First-principles data

PtRhTaZn (I-4m2) | DFT (r2SCAN) | density of states within about 0.2 eV of the Fermi level 0.292 states/eV per atom | mean Fermi velocity 3.238 10⁵ m/s
β-W-type InNb3, +0.5% biaxial strain in the (110) plane | DFT (PBEsol) | density of states within about 0.2 eV of the Fermi level 1.515 states/eV per atom | energy relative to the unstrained cell -0.372 meV/atom | mean in-plane stress, positive in tension -0.208 GPa
AlMoZn2 (P4/mmm), +1.5% shear strain between [100] and [001] | DFT (PBEsol) | density of states within about 0.2 eV of the Fermi level 0.653 states/eV per atom | mean Fermi velocity 3.352 10⁵ m/s | energy relative to the unstrained cell 1.060 meV/atom | shear stress 1.593 GPa
AgTi3 (P4/mmm) | DFT (r2SCAN) | density of states within about 0.2 eV of the Fermi level 1.003 states/eV per atom | mean Fermi velocity 1.988 10⁵ m/s
Cu2NiSr (R3m) | LAK | density of states within about 0.2 eV of the Fermi level 0.449 states/eV per atom | mean Fermi velocity 5.517 10⁵ m/s
L21 Cu2GdIn | hybrid DFT (HSE06) | density of states within about 0.2 eV of the Fermi level 0.272 states/eV per atom | spin polarisation near the Fermi level -14.21 % | largest spin moment on one atom 7.097 μB
ZrSe3 (zirconium triselenide) (P21/m), -1.5% biaxial strain in the (001) plane | GFN1-xTB (tight binding) | density of states within about 0.2 eV of the Fermi level 0.087 states/eV per atom | energy relative to the unstrained cell 4.058 meV/atom | mean in-plane stress, positive in tension -1.874 GPa
Mo2SeTe3 (Pm), -1.5% uniaxial strain along [100] | vdW-DF2 | density of states within about 0.2 eV of the Fermi level 0.249 states/eV per atom | energy relative to the unstrained cell 1.954 meV/atom | uniaxial stress, positive in tension -1.499 GPa
Au4InNi (P4/mmm), on the lattice of NiAu4Ag | hybrid DFT (HSE06) | density of states within about 0.2 eV of the Fermi level 0.324 states/eV per atom
GeNiPdZr (F-43m) | r2SCAN+rVV10 | density of states within about 0.2 eV of the Fermi level 0.457 states/eV per atom | mean Fermi velocity 4.298 10⁵ m/s
O4PbPt (Cmmm) | optB86b-vdW | density of states within about 0.2 eV of the Fermi level 0.241 states/eV per atom
Al5MoTi2 (Pmmm) | hybrid DFT (HSE06) | density of states within about 0.2 eV of the Fermi level 0.335 states/eV per atom